Computed values

Formula & Symmetry & System & Theory & Remark & γ_surf [J m⁻²] & experiment \\
\hline
Cu₂Al₃ & P3̄m1 & (101̄0)-oriented surface, 10.8 Å thick film & GGA-PBEsol & doubtful: it includes the strain energy of another functional's geometry & 1.61 & - \\
WC-type tantalum carbide & - & (112̄0)-oriented surface, 9.2 Å thick film & GGA-PBEsol & doubtful: it includes the strain energy of another functional's geometry & 2.87 & TaC (phase not stated): mean surface energy = 1.29 J/m² (1373 K) \\
PtNi₄Al₅ & P4/mmm & (110)-oriented surface, 8.2 Å thick film & PET-OMat-S (machine-learned potential) & - & 1.43 & - \\
tantalum pentoxide & Cmmm & (010)-oriented surface, 13.0 Å thick film & GGA-PBE & doubtful: it includes the strain energy of another functional's geometry & 0.64 & - \\
VCoSi & Pnma & (100)-oriented surface, 5.9 Å thick film & GGA-PBEsol & - & 3.41 & - \\
α-cristobalite silica & - & (001)-oriented surface, 8.8 Å thick film & MACE-MPA-0 (machine-learned potential) & - & 1.90 & SiO2 (amorphous): mean surface energy = 0.27 J/m² (surface enthalpy) \\
cubic rubidium borohydride & F4̄3m & (001)-oriented surface, 17.4 Å thick film & PET-OMAD-S+D3(BJ) (machine-learned potential) & - & 0.23 & - \\
CdHg₂STe₂ & P3m1 & (112̄0)-oriented surface, 4.5 Å thick film & GGA-PBE & - & 0.09 & - \\
Mn₃Fe₄ & R3̄m & (0001)-oriented surface, 5.6 Å thick film & MEAM (force field) & - & 2.15 & - \\
SrGa2In2 & Imm2 & (010) surface, 4.9 Å film & PBE+D4 & doubtful: it includes the strain energy of another functional's geometry & 0.69 & - \\
Cd₂SSe & P3m1 & (112̄0)-oriented surface, 6.3 Å thick film & MS2 & doubtful: it includes the strain energy of another functional's geometry & 0.35 & - \\
Ni5CuAl6 & Cmmm & (010) surface, 12.2 Å film & EAM (force field) & - & 1.10 & - \\
zinc-blende GaAs & F-43m & (110) surface, 6.0 Å film & DFT-LDA & - & 0.85 & surface energy = 0.86 J/m² (zinc-blende, (110) face) \\
silicon carbide & P6₃/mmc & (112̄0)-oriented surface, 5.7 Å thick film & PET-OMat-S (machine-learned potential) & - & 1.12 & SiC (hexagonal, P63mc): mean surface energy = 3 J/m² \\
layered hexagonal aluminum nitride & P6₃/mmc & (0001)-oriented surface, 10.4 Å thick film & DFT-LDA & doubtful: it includes the strain energy of another functional's geometry & 1.15 & - \\
iron palladium & P6₃/mmc & (101̄0)-oriented surface, 4.6 Å thick film & MACE-MPA-0 (machine-learned potential) & - & 1.39 & - \\
Sc₂InN₃ & P3̄m1 & (101̄0)-oriented surface, 11.1 Å thick film & GGA-PBE & - & 2.60 & - \\
Li₅NCl₂ & R3̄m & (112̄0)-oriented surface, 9.0 Å thick film & MACE-MPA-0 (machine-learned potential) & - & 0.51 & - \\
WSiGe & P3₂12 & (0001)-oriented surface, 6.7 Å thick film & DFT-LDA & doubtful: it includes the strain energy of another functional's geometry & 1.99 & - \\
HfZrTiN3 & Imm2 & (010) surface, 6.7 Å film & GGA-PBE & doubtful: it includes the strain energy of another functional's geometry & 1.33 & - \\
Na₂ThF₆ & P6̄2m & (101̄0)-oriented surface, 5.2 Å thick film & PET-MAD-S 1.6 (machine-learned potential) & - & 0.40 & - \\
Al₂NP & P3m1 & (112̄0)-oriented surface, 3.5 Å thick film & MACE-MPA-0 (machine-learned potential) & - & 0.62 & - \\
Ti₄CrFe₂Ni & R3m & (112̄0)-oriented surface, 4.2 Å thick film & PET-OMat-S (machine-learned potential) & - & 2.01 & - \\
L10 CoPt & P4/mmm & (110)-oriented surface, 11.4 Å thick film & MEAM (force field) & - & 2.38 & - \\
K₄OI₂ & I4/mmm & (100)-oriented surface, 8.0 Å thick film & MACE-MPA-0 (machine-learned potential) & - & 0.20 & - \\
W3Mo2 & Fmmm & (010) surface, 6.7 Å film & GGA-PBEsol & - & 3.49 & - \\
NiAgCu₂ & P4mm & (110)-oriented surface, 7.6 Å thick film & MACE-MPA-0 (machine-learned potential) & - & 1.23 & - \\
Pb₃S₂Se & P3̄m1 & (112̄0)-oriented surface, 6.4 Å thick film & PET-MAD-S 1.6 (machine-learned potential) & - & 0.62 & - \\
GaAlN₂ & P4/mmm & (110)-oriented surface, 10.3 Å thick film & GGA-PBEsol & - & 1.22 & - \\
HfVSi & P4/nmm & (100)-oriented surface, 9.1 Å thick film & GGA-PBEsol & - & 2.83 & - \\
hcp rhenium & P6₃/mmc & (112̄0)-oriented surface, 9.6 Å thick film & r²SCAN & doubtful: it includes the strain energy of another functional's geometry & 3.21 & - \\
HfZrTi2O8 & I-4m2 & (100) surface, 6.8 Å film & PET-OMat-S (machine-learned potential) & - & 0.67 & - \\